First-principles data

AlP (F-43m) with Sn on 6.25% of the Al sites (1.5×10²¹ cm⁻³), periodic array of neutral dopants, at the undoped r2SCAN lattice, no spin-orbit coupling
functional: HSE06 on r2SCAN geometries
remark: this method missed its lab check
theoretical change in the band gap on doping (between the host-like band edges): -0.070 eV

freestanding Hf0.5Zr0.5O2 membrane with (101) faces and 6 cation layers, derived from the tetragonal P42/nmc polymorph, indexed on a 3.6 × 3.6 × 5.2 Å cell, Hf and Zr in alternate planes, with 2 H2O taken up on each face, doped with 1 La for Hf and 1 interstitial H per 45 Å² cell, dopants in the second cation layer at the face with the higher vacuum level before doping
functional: LDA on r2SCAN+rVV10 geometries
remark: the same calculation in r2SCAN+rVV10 missed its lab check
segregation energy from the film's middle (negative if favorable): -0.758 eV per La

a-InGaZnO (In:Ga:Zn = 2:1:2), O atom (bonded to 2 In and 1 Zn; 3.54 Å from the defect) at an O vacancy (charge +2; the missing O was bonded to 3 In and 1 Zn; nearest metals Zn at 2.0 Å, In at 2.2 Å, In at 2.6 Å, Zn at 2.8 Å and In at 3.2 Å)
functional: LAK on r2SCAN geometries
remark: such values missed their lab check; a learned potential made the glass
quadrupole coupling C_Q of ¹⁷O: 4.31 MHz

rock salt magnesium monoxide, Pd substitutional on Mg, charge -1, spin 1/2, about D4h symmetry, nucleus: Mg with 6 O at 1.92 to 2.13 Å, 4.3 Å from the atom with the most spin, mean of 2 alike
functional: HSE06 hybrid DFT
remark: the isotropic part lacks core polarization
isotropic ²⁵Mg hyperfine coupling a: 0.48 MHz
axial ²⁵Mg hyperfine coupling b (A∥ = a + 2b): -0.03 MHz